Simulation summary

According to RPBE, the (112) surface of SrZnIn3 [I4mm] (remark: relaxed again to a volume 9% larger than its try's) has a carbon adsorption energy calculated with the RPBE functional of 3.87 eV.

At the RPBE level, Hf2AlC MAX phase(0001) shows a carbon adsorption energy calculated with the RPBE functional of 1.43 eV.

At the RPBE level, NbPtSi(210) [Pnma] shows a carbon adsorption energy calculated with the RPBE functional of 2.00 eV.

According to RPBE, Dy2AuZn16(0001) [R3m] (remark: relaxed again to a volume 8% larger than its try's) has a carbon adsorption energy calculated with the RPBE functional of 2.29 eV.

At the RPBE level, LaMgPd [P-62m] shows a carbon adsorption energy calculated with the RPBE functional of 1.96 eV and a DFT-RPBE ΔΔE_ads(C − O) of 4.876 eV.

According to RPBE, MnCo2Al4(0001) [R-3m] has a carbon adsorption energy calculated with the RPBE functional of 2.72 eV.

According to RPBE, Pt5CdP(111) [P4/mmm] (slab: large) has a carbon adsorption energy calculated with the RPBE functional of 1.69 eV, an oxygen adsorption energy calculated with the RPBE functional of 0.12 eV and a DFT-RPBE ΔΔE_ads(C − O) of 1.565 eV.

At the RPBE level, CaNiGe3(100) [I4mm] shows a carbon adsorption energy calculated with the RPBE functional of 3.338 eV, an energy of adsorption of CH3 (GGA-RPBE) of 0.91 eV and an E_ads(C) − E_ads(CH3) (RPBE) of 2.43 eV.

At the RPBE level, the (11-21) surface of Tb3Au2In3 [P-62m] shows a carbon adsorption energy calculated with the RPBE functional of 2.55 eV.

At the RPBE level, B3 MgTe(110) shows a carbon adsorption energy calculated with the RPBE functional of 5.35 eV.

At the RPBE level, LaPdGa6(001) [P4/mmm] shows a carbon adsorption energy calculated with the RPBE functional of 2.91 eV.

According to RPBE, Mn2Co3Al(010) [Cmmm] has a carbon adsorption energy calculated with the RPBE functional of 1.153 eV, an energy of adsorption of CH3 (GGA-RPBE) of 0.48 eV and an E_ads(C) − E_ads(CH3) (RPBE) of 0.68 eV.

At the RPBE level, HoPdGa2(010) [Cmcm] shows a carbon adsorption energy calculated with the RPBE functional of 2.34 eV, an energy of adsorption of CH3 (GGA-RPBE) of 0.85 eV and an E_ads(C) − E_ads(CH3) (RPBE) of 1.49 eV.

According to RPBE, SrZn2 [Imma] (remark: relaxed again to a volume 10% larger than its try's) has a carbon adsorption energy calculated with the RPBE functional of 3.11 eV.

At the RPBE level, Sm3Ru2Ga3(010) [Cmcm] shows a carbon adsorption energy calculated with the RPBE functional of 2.01 eV.

At the RPBE level, Co4Ga3Ge(21-31) [R3] shows a carbon adsorption energy calculated with the RPBE functional of 1.79 eV, an energy of adsorption of CH3 (GGA-RPBE) of 0.67 eV and an E_ads(C) − E_ads(CH3) (RPBE) of 1.12 eV.

At the RPBE level, full-Heusler Fe2NbGa(110) [Fm-3m] shows a carbon adsorption energy calculated with the RPBE functional of 0.77 eV.

According to RPBE, half-Heusler MgPdSb [F-43m] (remark: +4.22 eV on another face) has a carbon adsorption energy calculated with the RPBE functional of 3.63 eV.

According to RPBE, CaPtZn2(011) [Pnma] has a carbon adsorption energy calculated with the RPBE functional of 3.23 eV.

At the RPBE level, Sr3Zn3Al2(010) [Cmcm] shows a carbon adsorption energy calculated with the RPBE functional of 2.07 eV.

According to RPBE, YCo3Ni2(10-10) [P6/mmm] has a carbon adsorption energy calculated with the RPBE functional of 1.39 eV.

According to RPBE, the (011) surface of TaSn2 [Fddd] has a carbon adsorption energy calculated with the RPBE functional of 2.85 eV.

At the RPBE level, ZrAl8C7(0001) [R-3m] shows a carbon adsorption energy calculated with the RPBE functional of 3.93 eV.

According to RPBE, the (111) surface of Sr2PtZn3 [Fmmm] has a carbon adsorption energy calculated with the RPBE functional of 3.20 eV.

At the RPBE level, ordered Mg0.5Cd0.5Te(112) [P-4m2] (remark: relaxed again to a volume 8% larger than its try's) shows a carbon adsorption energy calculated with the RPBE functional of 5.46 eV.

At the RPBE level, MgTiPt2(102) [P4/mmm] shows a carbon adsorption energy calculated with the RPBE functional of 2.26 eV.

At the RPBE level, SmPd2Ga2(001) [I4/mmm] shows a carbon adsorption energy calculated with the RPBE functional of 2.654 eV, an energy of adsorption of CH3 (GGA-RPBE) of 0.57 eV and an E_ads(C) − E_ads(CH3) (RPBE) of 2.09 eV.

At the RPBE level, Hf2Nb2C3(10-17) [R-3m] shows a carbon adsorption energy calculated with the RPBE functional of 1.22 eV, an oxygen adsorption energy calculated with the RPBE functional of -2.55 eV and a DFT-RPBE ΔΔE_ads(C − O) of 3.77 eV.